Calculated properties

DFT (PBEsol) gives SiP [I4mm] (on the lattice of GeP) a ρλ figure of merit for basal-plane transport of 8.015 10⁻¹⁶ Ω m² and a ρ0 × λ (∥ c) of 60.04 10⁻¹⁶ Ω m².
DFT (r2SCAN) gives Cr₇Ge [#200] (under biaxial strain of -1% in the (001) plane) a volume per atom of 11.5 Å3/atom.
SCAN gives ScCu₄Al [#216] a mean density of states in a window of roughly ±0.2 eV centred on EF of 0.154 states/eV per atom.
DFT (r2SCAN) predicts that Hf₂TiN₂ [#160] (in the Hf₂ZrN₂ lattice) (remark: doubtful) has a phonon-limited in-plane resistivity ρab at 300 K of 196.0 uOhm cm, a phonon-induced electrical resistivity in the c direction at 300 K of 216.0 uOhm cm, an electron-phonon mass enhancement parameter λ of 1.329 and a mean free path le of conduction electrons at 300 K of 1.462 nm.